compound; space group; system; method; remark; E_form [eV atom⁻¹]
Mo4Mn5CrFe2; C2/m, monoclinic; -; PET-OMat-S (machine-learned potential); -; -0.05
TaGaOBr2Cl2; P1; -; r2SCAN+rVV10; doubtful: it includes the strain energy of another functional's geometry; -1.61
Ti3Ni4Ge2SnSi; Imm2; -; SevenNet-l3i5 (machine-learned potential); -; -0.57
Pb4SSe2Te; R3m, rhombohedral; -; HSE06; -; -0.55
La2Pd2Si3Ge; Amm2, orthorhombic; -; PBEsol; -; -0.93
Al3Ga5C6; Pm, monoclinic; -; r²SCAN; doubtful: two programs disagree under PBEsol; 0.16
La6PdPt3Ge4; C2, monoclinic; -; r²SCAN; -; -1.05
WMo2SSe5; Cm, monoclinic; nanosheet, 1 monolayer; r2SCAN+D3(BJ); -; -0.68
Sc4AsTe4; C2/m, monoclinic; -; TM; doubtful: it includes the strain energy of another functional's geometry; -1.33
ZnPb2SnSe2S2; P2_1/m, monoclinic; -; PET-OMat-S (machine-learned potential); -; -0.50
SrAu4CuGa2; R-3m, rhombohedral; -; PET-OMat-S (machine-learned potential); -; -0.36
NbPdSi; Pnma; -; optB88-vdW; doubtful: it includes the strain energy of another functional's geometry; -0.59
Zn6Sb3AsO12; Pc, monoclinic; -; SevenNet-0+D3(BJ) (machine-learned potential); -; -1.39
Mg3ZnW4N8; C2/m, monoclinic; -; PET-OMAD-S (machine-learned potential); -; -0.93
Cs3Rb2AuBiSb; R3m, rhombohedral; -; r²SCAN; -; -0.59
Cd3ZnSTe3; R3m, rhombohedral; -; PBEsol; -; -0.42
Ag2HgGeS3Se; Cm; -; PET-OMat-S (machine-learned potential); -; -0.22
CaMgAg4Au; I-4m2, tetragonal; -; BEEF-vdW; -; -0.27
FeIr2; C2/m, monoclinic; -; HSE06; "not the ground state; doubtful: it includes the strain energy of another functional's geometry"; -0.07
Hf3N2; R-3c, rhombohedral; -; LDA; doubtful: it includes the strain energy of another functional's geometry; -1.96
In4Al2P3Sb3; R3, rhombohedral; -; PET-OMAD-S (machine-learned potential); -; -0.12
RbSrCl3; Pnma, orthorhombic; -; rev-vdW-DF2; doubtful: it includes the strain energy of another functional's geometry; -2.45
In7AlPSb7; Pm, monoclinic; -; MS1; doubtful: it includes the strain energy of another functional's geometry; 0.02
ZrPt2Se5Te; Cm; sheet, 1 layer; rVV10; -; -0.46